Simulation summary

| Formula | Space group | Theory | Remark | Result |
|---|---|---|---|---|
| F6 Ti1 Zn1 | R3̄, rhombohedral | PBEsol | doubtful | effective mass of electrons 5.64 m₀ |
| Ag2 Cl6 In1 Li1 | R3, rhombohedral | r²SCAN | - | ρ_calc 4.051 g/cm³; average nearest-neighbor distance 2.536 Å; a-axis lattice constant 6.691 Å; cell parameter along the c axis 17.45 Å; average nearest-neighbor distance at the 6-coordinate In site 2.536 Å |